Calculated properties

| crystal | symmetry | method | remark | formation energy from the elements [eV per atom] |
|---|---|---|---|---|
| Pb2AlHf5 | I4/mcm | DFT-PBEsol | - | -0.23 |
| AlNiYb | P-62m | SevenNet-0 (machine-learned potential) | - | -0.46 |
| Hf2AgCu3P4 | Cm | DFT-PBEsol | - | -0.57 |
| PdCoLaSb2 | P4/nmm | DFT (LDA) | doubtful: it includes the strain energy of another functional's geometry | -0.80 |
| ZnWSe4 | Pnc2 | PET-OMat-S (machine-learned potential) | - | -0.18 |
| Ni3Pt2Si2 | C2/m | DFT-r2SCAN | - | -0.52 |
| ordered Cs1.5Rb0.5CdSnTe4 | P222 | DFT-r2SCAN | - | -0.82 |
| Al3NiCa3Si2 | P-62m | BLYP | doubtful: it includes the strain energy of another functional's geometry | -0.53 |
| CoRuCaSi2 | I-4m2 | PET-OMat-S (machine-learned potential) | - | -0.66 |
| Cr9Mo4 | R-3m | DFT-HSE06 | - | 0.93 |
| ordered AuInTe1.75Se0.25 | Cm | GAM | - | -0.25 |
| W2Ta6Nb | Immm | MACE-MPA-0 (machine-learned potential) | - | -0.06 |